DFT results

cubic MnAl (space group Pm-3m) by optB88-vdW -> D(E) averaged from about 0.4 eV below to about 0.4 eV above E<sub>F</sub> 1.156 states/eV per atom, spin polarization near the Fermi level -59.69 %, largest atomic spin magnetic moment 1.965 μB [lab value: MnAl (τ, P4/mmm): ordered moment = 1.94 μB (for Mn)]
rhombohedral Cs<sub>3</sub>Rb<sub>2</sub>AuBi<sub>2</sub> (space group R-3m) by PET-OMAD-S (machine-learned potential) -> bulk modulus 13 GPa
orthorhombic TiIrGe(010) slab (space group Pnma), thickness t = 7.9 Å by hybrid DFT (HSE06) -> calculated minimum direct energy gap 0.386 eV
trigonal Ti<sub>6</sub>GeSi<sub>2</sub> (space group P31m), neutral Ti vacancy (4-fold site), cell size N<sub>atoms</sub> = 54 by DFT (r2SCAN) -> D(E) averaged from about 0.4 eV below to about 0.4 eV above E<sub>F</sub> 0.695 states/eV per atom
In4AlP3Sb2 (space group I-4m2) by r2SCAN+D3(BJ)-ATM -> m<sub>e</sub>* 0.07 m0
ZnSeF (space group C2), (100) surface, 10.2 Å film by hybrid DFT (HSE06) -> ionization potential (IP) 6.3 eV
tetragonal HfGeTe(100) slab (space group P4/nmm), thickness t = 9.6 Å by rev-vdW-DF2 -> D(E) averaged from about 0.2 eV below to about 0.2 eV above E<sub>F</sub> 0.327 states/eV per atom
Mg2CoSn (space group P63/mmc), (0001) surface, 8.6 Å film by hybrid DFT (HSE06) (remark: doubtful: it includes the strain energy of another functional's geometry) -> specific surface energy 0.9 J m-2
monoclinic Pd<sub>2</sub>SeS<sub>3</sub> (space group Pc), isolated sheet, 2-layer slab by r2SCAN+rVV10 -> cleavage energy E<sub>cl</sub> 0.5 J m-2
trigonal NiAgBi<sub>2</sub>(11-20) slab (space group P-3m1), thickness t = 12.9 Å by DFT (PBEsol) -> WF 4.3 eV
SrPtAs, (11-20)-oriented film, ≈11-Å-thick layer with the outermost Sr substituted by Ba, indices in the ordered crystal's lattice basis by hybrid DFT (HSE06) -> D(E) averaged from about 0.2 eV below to about 0.2 eV above E<sub>F</sub> 0.296 states/eV per atom
tetragonal BaPt<sub>4</sub>Si<sub>4</sub>(100) slab (space group I4/m), thickness t = 16.9 Å by hybrid DFT (HSE06) (remark: doubtful) -> D(E) averaged from about 0.2 eV below to about 0.2 eV above E<sub>F</sub> 0.212 states/eV per atom
hexagonal FePt<sub>2</sub>(10-10) slab (space group P6<sub>3</sub>/mmc), thickness t = 14.9 Å by SevenNet-l3i5 (machine-learned potential) -> specific surface energy 2.0 J m-2
cubic HfAuIn (space group F-43m) by DFT (r2SCAN) -> a-axis length 6.430 Å
tetragonal SrInBi<sub>2</sub> (space group P4/mmm), neutral interstitial In, supercell size: 32 atoms, reference: pure elements by DFT (r2SCAN) -> defect formation enthalpy ΔH<sub>f</sub> 0.4 eV
trigonal Zr<sub>4</sub>Sb<sub>2</sub>AsP (space group P-3m1) by DFT (PBEsol) -> D(E) averaged from about 0.4 eV below to about 0.4 eV above E<sub>F</sub> 0.307 states/eV per atom